Computed values

## CoI3 (R-3, No. 148)
TM results
remark: doubtful: it includes the strain energy of another functional's geometry
formation energy: -0.4 eV/atom

## Mg4RhPd2Au (R-3m, No. 166)
MS-B86bl results
remark: doubtful: it includes the strain energy of another functional's geometry
formation energy: -0.6 eV/atom

## Ti2Mo2AlC3 (P3m1, No. 156)
HSE results
formation energy: -0.6 eV/atom

## SrTaF7 (P21/m, No. 11)
r²SCAN results
formation energy: -3.8 eV/atom

## BaAgBiTe3 (P21/m)
PET-OMat-S+D3(BJ) (machine-learned potential) results
formation energy: -0.7 eV/atom

## Sc3Mn2IrSn2Ge (Pm, No. 6)
r²SCAN results
formation energy: -0.7 eV/atom

## Ba2SrV2O8 (R-3m)
WC results
remark: doubtful: it includes the strain energy of another functional's geometry
formation energy: -2.9 eV/atom

## RhCo (P3m1, No. 156)
HSE results
remark: doubtful
formation energy: -0.1 eV/atom

## KZnP (P63/mmc, No. 194)
PET-MAD-S 1.6+D3(BJ) (machine-learned potential) results
formation energy: -0.6 eV/atom

## Cs3Cl2Br (P-3m1, No. 164)
r²SCAN results
formation energy: -2.2 eV/atom

## Zr2O (P-3m1)
LDA results
remark: doubtful: it includes the strain energy of another functional's geometry
formation energy: -2.0 eV/atom

## TiPd2Au4 (C2/m, No. 12)
PET-OMAD-S (machine-learned potential) results
formation energy: -0.4 eV/atom

## Ta2NbAg6 (R-3m, No. 166)
SOGGA results
formation energy: 0.2 eV/atom

## Ni6AuAg3Sn2 (P3m1, No. 156)
GGA-PBEsol results
formation energy: 0.0 eV/atom

## Sn2Si2CGe3 (Cmm2, No. 35)
rMS-RPBEl results
remark: doubtful: it includes the strain energy of another functional's geometry
formation energy: 0.3 eV/atom

## Y2TaBiO8 (I-4m2)
r²SCAN results
formation energy: -2.7 eV/atom

## Ta6WC7 (C2/m)
SevenNet-0 (machine-learned potential) results
formation energy: -0.5 eV/atom

## Ag2HgSnS2Se2 (P1, No. 1)
HSE results
formation energy: -0.3 eV/atom

## SrMg2Ag2Sn2 (R-3m)
HSE results
remark: doubtful: it includes the strain energy of another functional's geometry
formation energy: -0.4 eV/atom

## Sc4Sb4Se3S (I4mm, No. 107)
PET-OMAD-S (machine-learned potential) results
formation energy: -1.1 eV/atom

## YPdGe2 (Cmcm, No. 63)
mBEEF results
remark: doubtful: it includes the strain energy of another functional's geometry
formation energy: -0.9 eV/atom

## CaRhSiN (P4/nmm, No. 129)
GGA-PBEsol results
formation energy: -1.1 eV/atom

## Zn3CdSSeTe2 (Amm2, No. 38)
r²SCAN results
remark: doubtful: it includes the strain energy of another functional's geometry
formation energy: -0.7 eV/atom

## K2PbMoWO8 (R3m, No. 160)
GGA-PBEsol results
formation energy: -2.1 eV/atom

## TiSn2TaSe8 (P2/m, No. 10)
SOGGA results
remark: doubtful: it includes the strain energy of another functional's geometry
formation energy: -0.6 eV/atom

## Cu8Ni4InSn3 (I4mm)
PET-OMat-S (machine-learned potential) results
formation energy: 0.0 eV/atom

## Na4SeS3 (P3m1, No. 156)
GGA-PBEsol results
formation energy: -0.8 eV/atom

## Pb2CdI6 (P-31m, No. 162)
r2SCAN+D3(BJ) results
formation energy: -1.0 eV/atom

## Ti4NbRu5 (P4/mmm, No. 123)
HSE results
remark: doubtful: it includes the strain energy of another functional's geometry
formation energy: -0.9 eV/atom

## TiCrC (R3m)
MACE-MPA-0 (machine-learned potential) results
formation energy: -0.4 eV/atom

## Li2ReBr6 (P-31m)
LDA results
remark: not the ground state; doubtful: it includes the strain energy of another functional's geometry
formation energy: -1.1 eV/atom

## Ag4AlGa3Se8 (P1)
r2SCAN+SOC results
remark: doubtful: it includes the strain energy of another functional's geometry
formation energy: -0.6 eV/atom